Relaxed structures from a DFT study of these cases:
- MoCl5 adsorbed on a full inhibitor layer of butanethiol (bound by BuSH → C4H9S* + ½ H2; 5.0 per nm²) on Mo(110), with half a layer of O in threefold hollows (2×1)
- the reaction [C4H9S]* + MoCl5 → Cl* + [C4H9S]MoCl4 at a full inhibitor layer of butanethiol (bound by BuSH → C4H9S* + ½ H2; 5.0 per nm²) on Mo(110), with half a layer of O in threefold hollows (2×1)
- the reaction MoCl5 → MoCl4* + Cl* at a full inhibitor layer of butanethiol (bound by BuSH → C4H9S* + ½ H2; 5.0 per nm²) on Mo(110), with half a layer of O in threefold hollows (2×1)
- MoCl5 adsorbed on a full inhibitor layer of butanethiol (bound by BuSH → C4H9S* + ½ H2; 5.0 per nm²), less one molecule per cell, on Mo(110), with half a layer of O in threefold hollows (2×1)
- the reaction MoCl5 → MoCl4* + Cl* at a full inhibitor layer of butanethiol (bound by BuSH → C4H9S* + ½ H2; 5.0 per nm²), less one molecule per cell, on Mo(110), with half a layer of O in threefold hollows (2×1)
- the reaction [C4H9S]* + MoCl5 → Cl* + [C4H9S]MoCl4* at a full inhibitor layer of butanethiol (bound by BuSH → C4H9S* + ½ H2; 5.0 per nm²), less one molecule per cell, on Mo(110), with half a layer of O in threefold hollows (2×1)

They can include metastable forms and reference structures, such as a clean host or a free molecule. Learned potentials proposed many of the starting structures, and made any amorphous part.

A slab (C36Cl5H81Mo105O13S9, net moment 1.7 μB), relaxed in r2SCAN+rVV10 with the first 52 atoms held:
249
Lattice="13.7045 0 0 -5.4097 13.2607 0 0 0 32.5" pbc="T T F"
Mo 2.164 0.51 6
Mo 9.016 0.51 6
Mo -0.361 1.53 6
Mo 6.492 1.53 6
Mo 3.967 2.55 6
Mo 10.819 2.55 6
Mo 1.443 3.57 6
Mo 8.295 3.57 6
Mo -1.082 4.59 6
Mo 5.77 4.59 6
Mo 3.246 5.61 6
Mo 10.098 5.61 6
Mo 0.721 6.63 6
Mo 7.573 6.63 6
Mo -1.803 7.65 6
Mo 5.049 7.65 6
Mo 2.525 8.671 6
Mo 9.377 8.671 6
Mo 0 9.691 6
Mo 6.852 9.691 6
Mo -2.525 10.711 6
Mo 4.328 10.711 6
Mo 1.803 11.731 6
Mo 8.655 11.731 6
Mo -0.721 12.751 6
Mo 6.131 12.751 6
Mo 0 0 8.223
Mo 6.852 0 8.223
Mo 4.328 1.02 8.223
Mo 11.18 1.02 8.223
Mo 1.803 2.04 8.223
Mo 8.655 2.04 8.223
Mo -0.721 3.06 8.223
Mo 6.131 3.06 8.223
Mo 3.606 4.08 8.223
Mo 10.459 4.08 8.223
Mo 1.082 5.1 8.223
Mo 7.934 5.1 8.223
Mo -1.443 6.12 8.223
Mo 5.41 6.12 8.223
Mo 2.885 7.14 8.223
Mo 9.737 7.14 8.223
Mo 0.361 8.161 8.223
Mo 7.213 8.161 8.223
Mo -2.164 9.181 8.223
Mo 4.688 9.181 8.223
Mo 2.164 10.201 8.223
Mo 9.016 10.201 8.223
Mo -0.361 11.221 8.223
Mo 6.492 11.221 8.223
Mo -2.885 12.241 8.223
Mo 3.967 12.241 8.223
Mo 2.195 0.503 10.42
Mo -0.353 1.531 10.42
Mo 1.467 3.549 10.436
Mo 8.317 3.567 10.418
Mo 5.776 4.581 10.406
Mo 3.275 5.614 10.416
Mo 0.73 6.626 10.429
Mo 5.077 7.646 10.412
Mo 6.878 9.691 10.435
Mo 4.338 10.707 10.429
Mo 8.684 11.727 10.431
Mo 9.028 0.509 10.47
Mo 6.501 1.54 10.453
Mo 3.985 2.553 10.457
Mo 10.831 2.559 10.462
Mo -1.055 4.593 10.481
Mo 10.139 5.629 10.482
Mo 7.577 6.616 10.459
Mo -1.8 7.64 10.456
Mo 2.563 8.669 10.481
Mo 9.383 8.675 10.454
Mo 0.026 9.689 10.489
Mo -2.529 10.72 10.45
Mo 1.802 11.718 10.453
Mo -0.714 12.754 10.46
Mo 6.166 12.762 10.493
Mo 1.795 2.065 12.609
Mo 3.705 4.085 12.634
Mo 7.892 5.103 12.613
Mo 9.77 7.103 12.645
Mo 2.9 7.201 12.636
Mo 0.42 8.252 12.621
Mo 4.007 12.322 12.612
Mo 0.17 0.029 12.651
Mo 11.332 1.092 12.718
Mo 8.717 2.056 12.688
Mo 6.266 3.054 12.65
Mo -0.701 3.156 12.689
Mo 10.449 4.093 12.743
Mo 1.273 5.16 12.661
Mo 5.385 6.114 12.681
Mo 7.263 8.185 12.724
Mo -2.183 9.143 12.719
Mo 4.865 9.21 12.666
Mo 8.981 10.186 12.747
Mo -0.327 11.193 12.666
Mo 6.501 11.265 12.653
Mo -2.83 12.246 12.728
Mo 1.442 13.24 12.724
Mo 4.309 1.011 12.751
Mo -1.23 6.167 12.857
Mo 2.382 10.3 12.866
O 8.479 0.404 13.82
O 5.984 1.483 13.844
O 3.322 2.476 13.809
O 0.983 3.491 13.782
O 9.401 5.482 13.837
O 7.01 6.5 13.804
O 4.502 7.548 13.82
O 1.973 8.533 13.841
O -0.577 9.556 13.83
O 8.086 11.678 13.845
O 5.57 12.663 13.795
O -1.635 4.478 13.896
O -3.099 10.617 13.861
S -2.428 7.492 14.431
S 12.978 1.326 14.535
S 5.129 4.516 14.538
S 1.166 11.604 14.461
S 9.921 2.685 14.685
S 0.52 6.257 14.702
S 8.417 8.846 14.74
S 4.114 10.348 14.702
S -1.713 12.971 14.765
H 8.155 4.169 15.358
H 2.172 1.434 15.518
H 6.838 10.489 15.594
H 3.48 5.641 15.842
H 11.311 0.242 15.896
C 2.49 0.472 15.925
C 8.639 3.324 15.851
H 3.218 3.874 15.864
H 0.638 4.192 15.921
H 4.321 8.306 15.924
H 7.907 2.521 15.977
C 3.962 4.667 15.974
H -0.966 4.901 16.04
H 2.658 8.876 15.964
C 7.389 9.654 16.029
H -3.782 13.062 15.972
C 12.322 0.593 16.104
C 0.1 5.126 16.096
C 3.696 9.188 16.084
C -2.54 7.573 16.255
C 0.916 11.599 16.276
H 7.553 12.988 16.295
H 6.378 0.47 16.403
H 6.681 8.891 16.367
H -2.218 9.69 16.368
H -0.159 11.496 16.425
H 10.096 7.613 16.464
H -0.746 8.738 16.463
H 7.874 6.058 16.561
H -2.139 6.624 16.619
H 1.419 10.699 16.635
H 2.536 12.972 16.619
C -1.79 8.775 16.796
H 9.006 10.856 16.756
H 11.801 2.508 16.912
C 1.473 12.879 16.873
H 10.142 4.37 16.984
H 4.082 1.206 17.165
C 12.374 1.625 17.214
C 9.267 3.734 17.171
H 5.588 5.285 17.213
C 8.308 10.106 17.151
C 3.154 0.631 17.281
H 5.199 3.579 17.34
C 4.755 4.579 17.261
H -0.301 1.962 17.367
C 0.503 5.804 17.394
H 1.581 5.994 17.389
C 3.973 9.846 17.423
H 4.973 10.289 17.426
H 0.025 6.785 17.471
H 8.918 9.262 17.489
C 8.09 5.944 17.63
H 3.279 10.676 17.594
H 9.627 2.842 17.691
H -1.966 12.907 17.664
H 1.999 2.322 17.913
H 9.004 6.499 17.855
H 7.302 3.966 18.009
C 8.262 4.487 18.044
H 6.867 11.459 18.003
H 7.286 6.422 18.195
H 10.791 0.697 18.337
C 2.251 1.325 18.293
C -1.867 8.799 18.321
C 7.543 10.665 18.343
H 1.304 0.779 18.372
H 3.485 5.87 18.41
H 4.642 8.075 18.443
C 1.284 12.927 18.388
C 11.811 1.061 18.517
H 6.623 1.825 18.54
H 0.606 3.983 18.535
C 3.927 4.873 18.507
H 2.902 8.313 18.496
H 3.089 4.17 18.571
H -0.948 4.782 18.605
C 0.132 4.968 18.614
C 3.863 8.839 18.567
H -2.909 8.884 18.643
H -1.407 10.903 18.558
H 0.227 12.781 18.628
H -1.521 7.843 18.726
H 0.005 9.843 18.663
H 12.396 0.186 18.813
H 8.236 1.151 18.764
H 6.909 9.875 18.758
C -1.055 9.934 18.924
H 1.82 12.092 18.853
C 7.175 0.986 18.973
H -4.566 11.963 19.032
H 8.585 4.443 19.085
H 11.224 2.962 19.404
C 8.476 11.185 19.426
H 3.86 1.948 19.607
C 2.899 1.431 19.666
C 11.811 2.076 19.653
C 4.77 4.813 19.773
H 5.552 5.576 19.771
H 9.1 10.383 19.826
H -0.877 2.407 19.879
H 5.271 3.847 19.877
C 0.532 5.634 19.922
C 3.992 9.492 19.936
H 1.612 5.791 19.97
H 0.044 6.605 20.035
H -1.141 9.934 20.011
H 4.933 10.04 20.025
H 3.079 0.44 20.088
H 7.04 1.024 20.055
H 3.177 10.199 20.11
Cl 10.709 5.784 20.328
H 7.922 11.609 20.265
H 2.268 1.98 20.367
H 11.389 1.649 20.563
H 4.163 4.966 20.667
H 3.966 8.749 20.733
H 0.242 5.027 20.781
Cl 7.397 7.881 20.777
Cl -3.263 8.762 21.619
Cl 7.904 4.765 21.668
Mo 9.162 6.767 21.683
Cl 9.39 6.655 23.906

A slab (C36Cl5H81Mo105O13S9, net moment 1.8 μB), relaxed in r2SCAN+rVV10 with the first 52 atoms held:
249
Lattice="13.7045 0 0 -5.4097 13.2607 0 0 0 32.5" pbc="T T F"
Mo 2.164 0.51 6
Mo 9.016 0.51 6
Mo -0.361 1.53 6
Mo 6.492 1.53 6
Mo 3.967 2.55 6
Mo 10.819 2.55 6
Mo 1.443 3.57 6
Mo 8.295 3.57 6
Mo -1.082 4.59 6
Mo 5.77 4.59 6
Mo 3.246 5.61 6
Mo 10.098 5.61 6
Mo 0.721 6.63 6
Mo 7.573 6.63 6
Mo -1.803 7.65 6
Mo 5.049 7.65 6
Mo 2.525 8.671 6
Mo 9.377 8.671 6
Mo 0 9.691 6
Mo 6.852 9.691 6
Mo -2.525 10.711 6
Mo 4.328 10.711 6
Mo 1.803 11.731 6
Mo 8.655 11.731 6
Mo -0.721 12.751 6
Mo 6.131 12.751 6
Mo 0 0 8.223
Mo 6.852 0 8.223
Mo 4.328 1.02 8.223
Mo 11.18 1.02 8.223
Mo 1.803 2.04 8.223
Mo 8.655 2.04 8.223
Mo -0.721 3.06 8.223
Mo 6.131 3.06 8.223
Mo 3.606 4.08 8.223
Mo 10.459 4.08 8.223
Mo 1.082 5.1 8.223
Mo 7.934 5.1 8.223
Mo -1.443 6.12 8.223
Mo 5.41 6.12 8.223
Mo 2.885 7.14 8.223
Mo 9.737 7.14 8.223
Mo 0.361 8.161 8.223
Mo 7.213 8.161 8.223
Mo -2.164 9.181 8.223
Mo 4.688 9.181 8.223
Mo 2.164 10.201 8.223
Mo 9.016 10.201 8.223
Mo -0.361 11.221 8.223
Mo 6.492 11.221 8.223
Mo -2.885 12.241 8.223
Mo 3.967 12.241 8.223
Mo 2.195 0.506 10.419
Mo -0.352 1.533 10.417
Mo 6.502 1.533 10.44
Mo 1.469 3.55 10.436
Mo 8.316 3.566 10.421
Mo 5.776 4.578 10.405
Mo 3.271 5.612 10.415
Mo 0.728 6.625 10.429
Mo 5.076 7.644 10.417
Mo 6.878 9.691 10.434
Mo 4.339 10.704 10.429
Mo 8.684 11.728 10.425
Mo 9.03 0.509 10.472
Mo 3.992 2.555 10.463
Mo 10.83 2.555 10.463
Mo -1.056 4.592 10.487
Mo 10.137 5.63 10.48
Mo 7.581 6.617 10.46
Mo -1.803 7.639 10.46
Mo 2.564 8.668 10.479
Mo 9.386 8.675 10.454
Mo 0.024 9.691 10.488
Mo -2.527 10.723 10.451
Mo 1.802 11.715 10.454
Mo -0.712 12.754 10.459
Mo 6.167 12.763 10.491
Mo 0.166 0.037 12.644
Mo 1.793 2.062 12.611
Mo 3.7 4.085 12.634
Mo 7.894 5.105 12.609
Mo 9.777 7.104 12.649
Mo 2.897 7.2 12.632
Mo 0.414 8.253 12.61
Mo 6.505 11.268 12.647
Mo 4.008 12.321 12.607
Mo 4.308 1.017 12.749
Mo 11.342 1.093 12.731
Mo 8.711 2.056 12.688
Mo 6.274 3.051 12.663
Mo -0.7 3.16 12.677
Mo 10.456 4.089 12.742
Mo 1.275 5.166 12.664
Mo 5.384 6.122 12.663
Mo 7.267 8.196 12.721
Mo -2.184 9.137 12.724
Mo 4.865 9.224 12.674
Mo 8.983 10.192 12.74
Mo -0.331 11.2 12.676
Mo -2.826 12.243 12.714
Mo 1.439 13.242 12.723
Mo -1.233 6.172 12.869
Mo 2.385 10.305 12.867
O 8.48 0.401 13.817
O 3.315 2.475 13.819
O 0.978 3.487 13.774
O 9.396 5.477 13.831
O 7.006 6.513 13.786
O 4.507 7.548 13.807
O 1.966 8.529 13.828
O -0.571 9.553 13.828
O 8.093 11.683 13.838
O 5.568 12.649 13.795
O 5.978 1.469 13.853
O -1.629 4.472 13.899
O -3.098 10.62 13.857
S 5.198 4.457 14.487
S -2.424 7.5 14.456
S 1.178 11.614 14.46
S 12.995 1.302 14.562
S 9.955 2.666 14.666
S 0.52 6.241 14.719
S 8.43 8.863 14.737
S 4.089 10.324 14.733
S -1.679 12.936 14.744
H 7.975 3.847 15.354
H 6.883 10.509 15.636
H -3.892 12.992 15.694
H 11.347 0.095 15.847
H 2.305 1.326 15.78
H 3.249 3.991 15.837
H 0.568 4.096 15.799
C 2.447 0.252 15.935
C 8.798 3.396 15.91
H 4.139 8.219 15.871
H 2.522 8.899 15.904
C 7.34 9.597 16.025
C 12.344 0.464 16.082
C 4.282 4.245 16.082
H -0.943 4.928 16.133
C 0.139 5.059 16.082
H 10.049 5.104 16.101
C 3.575 9.136 16.057
H 8.041 6.713 16.228
H 6.557 8.856 16.208
H 7.595 12.866 16.237
H 6.688 0.563 16.333
C -2.45 7.626 16.289
H -1.962 9.72 16.342
C 1.004 11.701 16.283
H 4.799 2.206 16.433
H 6.841 5.456 16.381
H 8.414 2.549 16.484
H 4.325 5.233 16.546
H -0.572 8.652 16.467
H -0.07 11.709 16.467
H 10.2 7.722 16.551
H 2.762 12.912 16.557
H -2.08 6.665 16.651
H 1.426 10.769 16.659
C 9.527 4.413 16.768
C -1.61 8.786 16.794
C 1.699 12.939 16.825
C 4.957 3.173 16.922
H 6.039 3.346 16.934
H 11.73 2.298 16.997
C 7.559 6.049 16.951
H 8.903 10.646 17.062
C 12.351 1.431 17.248
H 1.789 5.859 17.212
C 8.168 9.858 17.274
C -2.489 13.179 17.339
H -0.343 1.813 17.424
H 10.281 3.91 17.383
C 0.735 5.599 17.37
C 3.851 9.701 17.436
H -2.357 12.093 17.424
H 3.905 0.367 17.511
H 8.739 8.96 17.536
H 4.889 10.028 17.512
H 3.242 10.593 17.619
C 8.582 5.194 17.68
H 0.231 6.528 17.663
H 6.996 6.656 17.665
H 1.164 3.671 18.205
H 6.65 11.077 18.197
H 10.84 0.316 18.297
H 1.791 1.466 18.318
H 9.203 5.842 18.303
C -1.693 8.84 18.32
C 1.536 13.044 18.341
H -4.432 13.177 18.252
C 1.953 0.387 18.418
H 3.344 3.144 18.357
C 4.439 3.165 18.363
H 8.093 4.509 18.379
H 4.244 7.805 18.371
H 2.55 8.255 18.366
C 11.818 0.765 18.515
H 7.185 1.938 18.491
C 0.628 4.582 18.501
C 3.562 8.653 18.511
C 7.302 10.239 18.47
H -0.418 4.289 18.63
H -2.709 9.113 18.625
H -0.845 10.827 18.588
H 0.469 13.05 18.592
H 8.688 1.039 18.689
H -1.529 7.84 18.736
H 6.645 9.393 18.702
H 0.335 9.517 18.694
H 4.758 2.23 18.836
H 4.654 5.3 18.766
H 1.948 12.147 18.817
H 7.066 13.194 18.79
C 7.617 1.026 18.911
C -0.693 9.804 18.941
C 4.94 4.337 19.197
H 6.029 4.324 19.287
H 11.012 2.556 19.454
H 8.767 11.451 19.507
C 11.698 1.737 19.68
H 2.235 5.409 19.698
C 8.123 10.591 19.7
C 2.457 0.068 19.819
C 1.187 5.118 19.81
H 12.669 2.177 19.922
C 3.702 9.204 19.923
H -2.775 12.257 19.94
H 3.399 0.585 20.02
H 7.508 1.086 19.994
H -0.789 9.807 20.027
H 8.756 9.757 20.008
Cl 11.299 5.456 20.09
H 0.626 5.996 20.139
H 4.711 9.583 20.101
H 3.002 10.026 20.092
H 4.535 4.301 20.209
Cl 7.62 7.005 20.549
H 7.481 10.841 20.547
H 1.74 0.373 20.581
H 11.324 1.24 20.576
H 1.127 4.374 20.606
H 3.5 8.436 20.67
Cl 8.595 3.912 21.079
Mo 9.524 6.08 21.388
Cl -3.215 8.238 21.549
Cl 9.661 5.773 23.596

A slab (C36H81Mo104O13S9), relaxed in r2SCAN+rVV10 with the first 52 atoms held:
243
Lattice="13.7045 0 0 -5.4097 13.2607 0 0 0 27.5" pbc="T T F"
Mo 2.164 0.51 6
Mo 9.016 0.51 6
Mo -0.361 1.53 6
Mo 6.492 1.53 6
Mo 3.967 2.55 6
Mo 10.819 2.55 6
Mo 1.443 3.57 6
Mo 8.295 3.57 6
Mo -1.082 4.59 6
Mo 5.77 4.59 6
Mo 3.246 5.61 6
Mo 10.098 5.61 6
Mo 0.721 6.63 6
Mo 7.573 6.63 6
Mo -1.803 7.65 6
Mo 5.049 7.65 6
Mo 2.525 8.671 6
Mo 9.377 8.671 6
Mo 0 9.691 6
Mo 6.852 9.691 6
Mo -2.525 10.711 6
Mo 4.328 10.711 6
Mo 1.803 11.731 6
Mo 8.655 11.731 6
Mo -0.721 12.751 6
Mo 6.131 12.751 6
Mo 0 0 8.223
Mo 6.852 0 8.223
Mo 4.328 1.02 8.223
Mo 11.18 1.02 8.223
Mo 1.803 2.04 8.223
Mo 8.655 2.04 8.223
Mo -0.721 3.06 8.223
Mo 6.131 3.06 8.223
Mo 3.606 4.08 8.223
Mo 10.459 4.08 8.223
Mo 1.082 5.1 8.223
Mo 7.934 5.1 8.223
Mo -1.443 6.12 8.223
Mo 5.41 6.12 8.223
Mo 2.885 7.14 8.223
Mo 9.737 7.14 8.223
Mo 0.361 8.161 8.223
Mo 7.213 8.161 8.223
Mo -2.164 9.181 8.223
Mo 4.688 9.181 8.223
Mo 2.164 10.201 8.223
Mo 9.016 10.201 8.223
Mo -0.361 11.221 8.223
Mo 6.492 11.221 8.223
Mo -2.885 12.241 8.223
Mo 3.967 12.241 8.223
Mo 2.192 0.504 10.42
Mo -0.351 1.533 10.413
Mo 6.504 1.536 10.448
Mo 1.468 3.55 10.437
Mo 8.318 3.566 10.423
Mo 5.777 4.58 10.405
Mo 3.271 5.612 10.415
Mo 0.728 6.623 10.431
Mo 5.078 7.645 10.419
Mo 6.879 9.689 10.436
Mo 4.34 10.702 10.428
Mo 8.685 11.729 10.431
Mo 9.03 0.508 10.471
Mo 3.989 2.554 10.463
Mo 10.825 2.556 10.464
Mo -1.057 4.589 10.491
Mo 10.139 5.628 10.482
Mo 7.581 6.616 10.461
Mo -1.8 7.637 10.457
Mo 2.563 8.668 10.48
Mo 9.385 8.675 10.454
Mo 0.024 9.691 10.485
Mo -2.528 10.722 10.451
Mo 1.802 11.715 10.451
Mo -0.712 12.755 10.459
Mo 6.167 12.761 10.488
Mo 1.787 2.066 12.61
Mo 3.704 4.085 12.628
Mo 7.89 5.111 12.61
Mo 9.778 7.103 12.638
Mo 2.895 7.2 12.63
Mo 0.412 8.255 12.607
Mo 6.505 11.267 12.646
Mo 4.003 12.322 12.598
Mo 0.157 0.047 12.651
Mo 4.303 1.016 12.748
Mo 11.342 1.08 12.712
Mo 8.711 2.065 12.706
Mo 6.273 3.051 12.66
Mo -0.71 3.158 12.67
Mo 1.275 5.158 12.671
Mo 5.384 6.121 12.665
Mo 7.272 8.19 12.729
Mo -2.184 9.142 12.72
Mo 4.864 9.224 12.673
Mo 8.981 10.185 12.746
Mo -0.328 11.198 12.666
Mo -2.824 12.24 12.715
Mo 1.445 13.242 12.72
Mo 10.444 4.081 12.756
Mo -1.227 6.171 12.869
Mo 2.388 10.298 12.87
O 8.487 0.397 13.821
O 5.975 1.47 13.85
O 3.311 2.477 13.817
O 0.964 3.477 13.783
O 9.394 5.49 13.834
O 7.001 6.508 13.802
O 4.501 7.547 13.809
O 1.958 8.521 13.836
O -0.574 9.555 13.828
O 8.091 11.684 13.84
O 5.559 12.648 13.791
O -1.635 4.468 13.899
O -3.102 10.619 13.862
S -2.426 7.502 14.448
S 5.181 4.476 14.508
S 1.174 11.613 14.453
S 12.962 1.301 14.581
S 9.885 2.713 14.731
S 0.531 6.227 14.742
S 4.096 10.322 14.741
S 8.415 8.863 14.763
S -1.689 12.937 14.757
H 7.944 4.031 15.324
H 6.903 10.558 15.647
H 3.109 4.077 15.7
H -3.923 12.953 15.66
H 11.299 0.076 15.839
H 2.243 1.298 15.778
H 0.516 4.075 15.836
C 2.404 0.225 15.921
C 8.697 3.498 15.904
H 4.221 8.229 15.896
H 2.572 8.827 15.882
C 4.127 4.309 16.018
C 7.326 9.628 16.03
C 12.296 0.443 16.081
H -0.998 4.925 16.085
C 0.087 5.048 16.087
C 3.609 9.12 16.055
H 9.955 5.174 16.23
H 6.514 8.915 16.202
H 7.543 12.843 16.242
H 6.549 0.551 16.326
C -2.464 7.618 16.276
C 0.966 11.681 16.269
H 4.567 2.261 16.402
H 8.21 2.67 16.427
H -0.598 8.663 16.443
H -1.999 9.716 16.354
H -0.11 11.649 16.441
H 4.153 5.3 16.479
H 7.976 6.742 16.498
H 10.186 7.708 16.539
H 2.665 12.974 16.535
H 6.757 5.502 16.631
H -2.083 6.66 16.635
H 1.422 10.767 16.65
C 9.442 4.43 16.845
C -1.631 8.779 16.789
C 1.605 12.947 16.814
C 4.705 3.222 16.908
H 11.679 2.279 16.976
H 5.787 3.369 17.004
H 8.873 10.651 17.119
C 12.291 1.412 17.246
C 7.502 6.056 17.206
C 8.147 9.845 17.293
C -2.554 13.141 17.331
H -0.404 1.792 17.428
H 10.212 3.865 17.381
C 0.614 5.6 17.4
H 1.709 5.66 17.364
C 3.823 9.713 17.434
H -2.367 12.062 17.389
H 3.813 0.371 17.538
H 0.263 6.631 17.541
H 8.736 8.944 17.502
H 4.84 10.1 17.525
H 3.165 10.574 17.591
C 8.532 5.136 17.852
H 6.971 6.646 17.959
H 2.986 3.174 18.215
H -4.505 12.99 18.215
H 10.766 0.319 18.301
H 1.608 1.329 18.32
C 4.078 3.21 18.302
C -1.683 8.821 18.317
H 6.684 11.041 18.334
C 1.454 13.048 18.33
C 1.843 0.263 18.403
H 4.306 7.865 18.421
H 2.59 8.206 18.358
C 11.741 0.773 18.518
H 6.939 1.947 18.479
H 0.556 3.734 18.469
H 8.032 4.388 18.48
H 9.168 5.721 18.529
C 3.569 8.672 18.522
C 7.293 10.148 18.518
H 8.516 1.169 18.612
H -0.905 4.685 18.621
C 0.189 4.76 18.599
H -2.693 9.103 18.637
H 0.355 9.489 18.631
H -0.821 10.799 18.578
H 0.392 12.992 18.597
H 4.157 5.349 18.725
H -1.511 7.811 18.71
H 6.589 9.321 18.664
H 4.375 2.286 18.809
H 1.931 12.183 18.805
H 6.986 13.212 18.828
C 7.46 1.076 18.883
C -0.66 9.774 18.921
C 4.493 4.403 19.157
H 5.582 4.451 19.247
H 10.931 2.59 19.384
C 11.607 1.775 19.658
H 8.817 11.172 19.671
C 8.124 10.335 19.778
C -3.059 13.216 19.805
H 12.576 2.22 19.901
C 0.704 5.333 19.913
H 1.795 5.398 19.906
C 3.632 9.262 19.925
H -2.784 12.162 19.901
H 3.241 0.547 20.034
H 7.389 1.119 19.972
H 8.717 9.441 19.989
H -0.709 9.776 20.012
H 0.316 6.342 20.079
H 4.6 9.737 20.106
H 2.861 10.025 20.06
H 4.076 4.335 20.163
H 1.599 0.175 20.566
H 11.215 1.307 20.562
H 7.497 10.532 20.65
H 3.484 8.497 20.69
H 0.41 4.719 20.766
